formula, case, theory, remark, result
amorphous SiBCN network in which 8% of the atoms are hydrogen (simulation cell Si₂₈B₂₄N₅₄C₈H₁₀), "reaction Si-C + H2O → Si-OH + H-C of one molecule with one Si-C bond, at one 1.9 Å bond picked as typical, with the attacked Si bonded to 2 N and 2 C, and the leaving C to 2 B and 2 Si at angles of 95°, 115° and 130° to the bond", PBE0-D3(BJ) on r2SCAN+rVV10 geometries, the same calculation in r2SCAN+rVV10 missed its lab check on reaction energies; the glass is a bond-switching model; other bonds change too; this glass's gap and easiest reactions may be those of defects; the attacked bond doesn't fully break, product-state energy with the free molecule plus empty glass as the zero of energy (negative = more stable) 1.61 eV
gaseous GaH, name: gallium monohydride, r2SCAN-D4//ωB97X-D3(BJ), this method's mean absolute error is over its lab check's limit, first vertical ionization energy 8.35 eV
surface reaction CH₃CH(CH)NC(CH₃)NCH(CH₃)CH₃(ads) + O(ads) → CH₃CH(CH)NC(CH₃)NCH(CH₂)CH₃(ads) + OH(ads) on Co(0001), -, optB88-vdW//rev-vdW-DF2, the same calculation in rev-vdW-DF2 missed its lab check, energy barrier measured from the isolated adsorbed reactants 1.44 eV
methylated a-SiO₂ (SiOCH model) with 2.8 Si-CH₃ and 1.4 OH per nm², "reaction O-H* + Ru(cymene)(chd) → O-Ru(cymene)(chd·H)* (Ru(cymene)(chd) = (1,3-cyclohexadiene)(p-cymene)ruthenium) at a full inhibitor layer of bis(dimethylamino)dimethylsilane (bound by SiMe2(NMe2)2 + H* → SiC4H12N* + C2H7N; 0.7 per nm²), 1.45 nm² cell, gas at 10 Pa", transition-state theory on r2SCAN+rVV10, "not checked against measurements; from a constrained structure, not a true saddle; one patch of a glass that a learned potential made; the slab may have a lower form; with estimated vibrations", "activation energy of the reaction from the adsorbed state, from the local Arrhenius slope at 250 °C 1.88 eV; log10 of the attempt frequency for reaction from the adsorbed state in s⁻¹ at 250 °C 11.9; log10 of the first-order rate constant for reaction of the adsorbed species, in s⁻¹, at 250 °C -6.2; base-10 logarithm of the reverse rate coefficient in s⁻¹ at 250 °C -0.7; log10 of the forward turnover frequency in s⁻¹ at 250 °C, neglecting the reverse reaction -14.1"
reaction Ni(Cp)* → Ni(cyclo[CCHCHCHCH])* + H* on Al/Ni-terminated NiAl(110), -, harmonic transition-state theory on r2SCAN+rVV10//rev-vdW-DF2, the same calculation in rev-vdW-DF2 missed its lab check on barriers, "log₁₀ of the forward rate constant kf (s⁻¹) at 200 °C -6.2; log₁₀ of the forward rate constant kf (s⁻¹) at 300 °C -2.9; log₁₀ of the forward rate constant kf (s⁻¹) at 400 °C -0.6; log10 of the site-normalized backward rate constant in s⁻¹ at unit coverages, 300 °C 5.8"
clean β2(2×4)-reconstructed InAs(001), "reaction AsH3(g) → AsH2* + H* (dissociative adsorption) at the two atoms of one dimer (bare As and bare As), the dimer is a top one, 2.96 nm² cell", r2SCAN+rVV10, -, "zero-point energy correction to the adsorption energy before reaction 0.04 eV; ΔE_ZPE of the product state, referenced to the separated reactants 0.04 eV"
"co-substituted orthorhombic HfO₂ (space group Pbcn, No. 60) with 3.12% Y occupancy of the cation sites and 1.56% F occupancy of the anion sites", "stress-free, one quasi-random Hf31YO63F cell", r2SCAN+rVV10, not checked against measurements, shortest lattice parameter of the pseudocubic cell 4.916 Å; intermediate axis length of the pseudocubic unit cell 5.213 Å; largest of the three pseudocubic cell lengths 5.714 Å
monoclinic hafnium dioxide, "complex formed by a Hf-site vacancy and the H interstitial, charge -3, C1 symmetry, local vibrational mode: the 2nd highest of 2, a bend or wag of H across its bond to O", HSE06 at r2SCAN's lattice, -, mode frequency (harmonic) 1027 cm⁻¹